DFT results

| Crystal | Space group | Case | Functional | Remark | Result |
|---|---|---|---|---|---|
| SiO₂ (silicon dioxide) | I4̄2d | interstitial gold | r2SCAN meta-GGA | - | Au–host binding energy for a single guest atom -3.64 eV; change in cell volume induced by one extra gold atom 27.8 Å3; net cell magnetic moment change ΔM for one added Au atom 1 μB |
| Ba6La2Fe4O15 | Cc | interstitial Au | r²SCAN+U | - | Au–host binding energy for a single guest atom -2.84 eV; change in cell volume induced by one extra gold atom 25.9 Å3; net cell magnetic moment change ΔM for one added Au atom -1 μB |
| ordered MgSnAs₁.₅P₀.₅ | C2 | interstitial gold | r²SCAN+rVV10 | may include the filling of a band | Au–host binding energy for a single guest atom -2.03 eV |
| MgIn₂GeN₄ | I4̄2m | interstitial gold | r2SCAN meta-GGA | may include the filling of a band | Au–host binding energy for a single guest atom -4.33 eV |